{"compound": "Si", "space_group": "Fd-3m", "system": "ordered alloy with N on 1 of 16 Si sites, neutral Si15N cell of symmetry R3m, in shear on (111) along [11-2], other stresses relaxed", "method": "DFT (r2SCAN)", "remark": "the cell distorts with no load, and only one orientation of that was followed; on a k-mesh that may miss the band edges", "calculated band gap at 0% shear strain (highest occupied to lowest unoccupied level, zero if the dopant adds carriers) [eV]": 0.00, "calculated band gap at 1.4% shear strain (highest occupied to lowest unoccupied level, zero if the dopant adds carriers) [eV]": 0.00, "calculated band gap at 3.5% shear strain (highest occupied to lowest unoccupied level, zero if the dopant adds carriers) [eV]": 0.00, "calculated band gap at 7% shear strain (highest occupied to lowest unoccupied level, zero if the dopant adds carriers) [eV]": 0.00, "calculated band gap at 10.5% shear strain (highest occupied to lowest unoccupied level, zero if the dopant adds carriers) [eV]": 0.00, "calculated band gap at 12.2% shear strain (highest occupied to lowest unoccupied level, zero if the dopant adds carriers) [eV]": 0.00}
{"compound": "amorphous mixed oxide of indium, gallium and zinc in the atomic proportions 3:1:2", "system": "O atom (bonded to 3 In and 1 Zn; 2.99 Å from the defect) at an O vacancy holding one H (charge -1; as H on metal; the missing O was bonded to 3 In; nearest metals In at 1.9 Å, In at 2.2 Å, In at 2.2 Å, Zn at 3.5 Å and Zn at 3.5 Å)", "method": "LAK on r²SCAN geometries", "remark": "such values missed their lab check; a learned potential made the glass; it may ionize in a larger cell; metals trap two of the electrons, and in HSE06 such forms are almost never as stable as charge +1; includes a lasting rearrangement of the glass", "¹⁷O quadrupole coupling constant (C_Q) [MHz]": -3.01}